GW (G0W0 from PBE) predicts that tetragonal In2AlP3 (space group #119) has a theoretical smallest direct gap of 1.954 eV.
PBE0 gives RbGeBrI2 (space group Cm) (+3.6% uniaxial strain along [001], other dimensions held) a theoretical smallest direct gap of 2.200 eV.